DFT results

We ran r2SCAN+rVV10 on C11H11NO3S (P-1) and found that its nearest neighbours (H–O) is 1.02 Å, its nearest neighbours (C–H) is 1.08 Å, its nearest neighbours (C–O) is 1.22 Å, its nearest neighbours (C–N) is 1.37 Å, its nearest neighbours (C–C) is 1.39 Å and its nearest neighbours (C–S) is 1.74 Å.

We ran r2SCAN+rVV10 on monoclinic C₈H₉NO₆ (Pc, no. 7) and found that its nearest neighbours (H–O) is 0.98 Å, its nearest neighbours (H–N) is 1.04 Å, its nearest neighbours (C–H) is 1.08 Å and its nearest neighbours (C–O) is 1.22 Å.

When triclinic Li₂Pb₉(P₄O₁₃)₂(P₂O₇)₂ (P1̄, no. 2) is calculated with r²SCAN, the nearest neighbours (P–O) is 1.49 Å, the nearest neighbours (Li–O) is 1.94 Å and the nearest neighbours (Pb–O) is 2.36 Å.

We ran r²SCAN on monoclinic FePd₈Ga₂ (C2/m, no. 12) and found that its nearest neighbours (Pd–Ga) is 2.48 Å and its nearest neighbours (Fe–Pd) is 2.55 Å.